{"formula": "triclinic LiBaAsP6", "sg": "P-1", "xc": "r2SCAN meta-GGA", "magnetization M [μB/atom]": 0.00}
{"formula": "orthorhombic Sc2Ni3Si6 (scandium nickel silicide)", "sg": "Cmmm", "xc": "GGA-PBE", "magnetization M [μB/atom]": 0.00}
{"formula": "hexagonal actinium fluoride", "sg": "P6_3/m", "xc": "r2SCAN meta-GGA", "magnetization M [μB/atom]": 0.00}
{"formula": "Cr3Si-type Ti3Hg", "xc": "GGA-PBE", "magnetization M [μB/atom]": 0.00}
{"formula": "Li4FeSb2", "sg": "P-4m2", "xc": "r2SCAN meta-GGA", "magnetization M [μB/atom]": 0.00}
{"formula": "cubic Ra2CdH6 (radium cadmium hydride)", "sg": "Fm-3m", "xc": "r2SCAN meta-GGA", "magnetization M [μB/atom]": 0.00}
{"formula": "tetragonal Cs2AgPS4", "sg": "I-4", "xc": "r2SCAN+rVV10", "magnetization M [μB/atom]": 0.00}
{"formula": "TlZn3GaO6", "sg": "R3m", "xc": "r2SCAN+rVV10", "magnetization M [μB/atom]": 0.00}